Formula  Symmetry  Case  Functional  Theoretical band gap E$_{g}$ [eV]
BaSrCo2O6  P4/mmm  started as P4/m  DFT (PBEsol)  0.00